Calculated properties

Crystal & Symmetry & expt. & Method & Remark & Formation energy per atom [eV/atom] \\
\hline
tetragonal V2Ir3Cu3 & No. 115 & - & BLYP & doubtful: it includes the strain energy of another functional's geometry & -0.12 \\
cubic NbN & No. 225 & NbN (phase not stated): formation enthalpy -237.7 kJ/mol (298 K) & LDA & - & -1.42 \\
orthorhombic LiTiWO5 & No. 38 & - & PBEsol & - & -2.51 \\
trigonal Cd2Au2O5 & No. 164 & - & MACE-MPA-0 (machine-learned potential) & doubtful: it includes the strain energy of another functional's geometry & -0.36 \\